Simulation summary

| Crystal | Symmetry | System | lab value | Method | Remark | Workfunction [eV] |
|---|---|---|---|---|---|---|
| Sn2CuAu | P-3m1, No. 164 | (10-10) face, 11.2 Å slab | - | DFT (PBEsol) | - | 4.30 |
| Ni3Nb | Pmmn, No. 59 | (100) face, 6.3 Å slab | - | DFT (r2SCAN) | - | 4.73 |
| fluorite-type CoSi2 | Fm-3m, No. 225 | (110) face, 5.7 Å slab | CoSi2 (Fm-3m): work function 4.4 eV (approximate mid-value of reported values) | DFT (PBE) | - | 4.87 |
| IrLaSi3 | I4mm, No. 107 | (100) face, 4.3 Å slab | - | DFT (PBE) | - | 4.12 |
| Al6Ni2TaTi3 | P2/m, No. 10 | (100) face, 20.2 Å slab | - | DFT (PBE) | - | 4.66 |
| NiCoSi4 | P4/mmm, No. 123 | (101) face, 6.2 Å slab | - | DFT (PBE) | - | 4.97 |
| CuCo | C2/m, No. 12 | (100) face, 4.0 Å slab | - | DFT (r2SCAN) | - | 4.78 |
| BiSbSTe2 | R3m, No. 160 | 2D slab, N = 3 layers | - | revPBE+D3 | doubtful | 6.12 |
| TiAl2 | I41/amd | (001) surface, 18.2 Å film | - | vdW-DF-cx | - | 4.03 |
| ordered TiS0.5TeSe0.5 | - | 2D slab | - | LAK | - | 4.85 |
| Sn2Cd2Ni3 | C2/m, No. 12 | (110) face, 11.6 Å slab | - | DFT-LDA | - | 4.41 |
| trigonal Te | P3121 | (0001) surface, 10.0 Å film | Te (A8, P3121): work function 4.73 eV (thermionic) | PBEsol+D3(BJ) | - | 4.37 |
| RhTe2 | Pnnm, No. 58 | (100) face, 13.5 Å slab | - | DFT (PBE) | - | 4.66 |
| ordered Zr0.5Ti0.5Si | P21/m, No. 11 | (100) face, 5.1 Å slab | - | DFT (PBEsol) | - | 3.78 |
| SnSi3C2Ge2 | P3m1 | (11-20) surface, 5.5 Å film | - | DFT (PBE) | - | 4.71 |
| CrB4 | Pnnm | (010) surface, 10.9 Å film | - | DFT-LDA | - | 6.15 |